crystal & space group & system & functional & density of states within about 0.4 eV of the Fermi level [states/eV per atom] \\
\hline
Lu$_{4}$SeS$_{3}$ & Pm$\bar{3}$m & - & PBEsol+D3(BJ) & 0.412 \\
WCr$_{2}$P$_{3}$ & P$\bar{6}$m2 & neutral P-on-Cr antisite defect, supercell of 24 atoms & PBEsol & 0.520 \\
YB$_{2}$C$_{2}$ & C2/m & substitutional N impurity at the B site, sublattice concentration 1/12 & PBE & 0.176 \\
C15 MgCu$_{2}$ & - & - & RPBE & 0.376 \\
Nb$_{4}$ZnAg$_{2}$Al$_{6}$Si$_{3}$ & Pmm2 & - & PBE & 0.347 \\
Pt$_{2}$Al$_{3}$ & P$\bar{3}$m1 & substitutional In impurity at the Al site (11-fold site), sublattice concentration 1/18 & PBE & 0.193 \\
HfZrN$_{2}$ & R$\bar{3}$m & - & LDA & 0.319 \\
Ga$_{4}$Al$_{2}$N$_{3}$As$_{3}$ & P3m1 & substitutional Zn impurity at the Ga site (site 3 of 4), sublattice concentration 1/12 & PBEsol & 0.083 \\